formula & space group & theory & calculated E$_{gap}$ [eV] \\
\hline
Rh$_3$Pt & I4/mmm & HISS & 0.00 \\